Simulation summary

[DFT (LDA)] tetragonal Mo₃Ru₂Cu [P4/mmm]: D(E) averaged from about 0.2 eV below to about 0.2 eV above EF = 0.966 states/eV per atom
[MACE-MPA-0 (machine-learned potential)] Cd2AlPO2 [Cmc21]: mean atomic volume = 17 Å³/atom
[hybrid DFT (HSE06)] WAlO4 [C2/m], +4.5% shear strain between [100] and [010]: computed Eg = 2.3 eV
[DFT (r2SCAN)] rhombohedral Ti₃VC₂ [R3̄m]: E_f = -0.7 eV atom⁻¹